Calculated properties

We ran LAK on Si2N2O [Cmc21] (remark: doubtful: it includes the strain energy of another functional's geometry) and found that its E$_{form}$ is -1.85 eV per atom. Measurements on it find a formation enthalpy of -887.5 kJ/mol (sinoite, 298.15 K).
When In$_6$N$_5$As [R3, #146] is calculated with PET-OMAD-S (machine-learned potential), the E$_{form}$ is 0.06 eV per atom.
We ran DFT-LDA on ScBiSb$_2$Te$_6$ [Pm, #6] and found that its E$_{form}$ is -0.41 eV per atom.
We ran DFT (PBEsol) on Ga$_2$AlPSb$_2$ [P3m1, #156] and found that its E$_{form}$ is -0.14 eV per atom.
We ran PET-OMAD-S (machine-learned potential) on HfZrGa [Ima2, #46] and found that its E$_{form}$ is -0.47 eV per atom.
When Bi4Sb2Se3Te6 [Cm] is calculated with PBE+D3(BJ), the E$_{form}$ is -0.25 eV per atom.
When LaYNb2O8 [C2] is calculated with DFT (r2SCAN) (remark: doubtful: it includes the strain energy of another functional's geometry), the E$_{form}$ is -3.47 eV per atom.
We ran PET-MAD-S 1.6 (machine-learned potential) on PdAg2 [Immm] and found that its E$_{form}$ is -0.05 eV per atom.
We ran DFT-LDA on a two-dimensional structure of ZrSSe [P3m1, #156] (1 layer thick) (remark: doubtful: it includes the strain energy of another functional's geometry) and found that its E$_{form}$ is -1.47 eV per atom.
We ran DFT (r2SCAN) on Li$_2$AlInSe$_4$ [I$\bar{4}$, #82] and found that its E$_{form}$ is -1.16 eV per atom.
We ran DFT-LDA on SnPtSe4 [P2/m] (remark: doubtful: it includes the strain energy of another functional's geometry) and found that its E$_{form}$ is -0.40 eV per atom.
When Sn3Si8Ge [P31m] is calculated with DFT (r2SCAN), the E$_{form}$ is 0.15 eV per atom.
When vacancy-ordered double perovskite Cs$_2$TeCl$_6$ [Fm$\bar{3}$m, #225] is calculated with revPBE+D3, the E$_{form}$ is -1.61 eV per atom.
When ordered Cs$_{0.25}$Rb$_{0.75}$H [Pm$\bar{3}$m, #221] is calculated with DFT (PBEsol), the E$_{form}$ is -0.18 eV per atom.
We ran SevenNet-l3i5 (machine-learned potential) on PtPdSi [C2/m] (remark: doubtful) and found that its E$_{form}$ is -0.73 eV per atom.
We ran DFT-LDA on CaMnSi [P4/nmm, #129] (remark: doubtful: it includes the strain energy of another functional's geometry) and found that its E$_{form}$ is -0.32 eV per atom.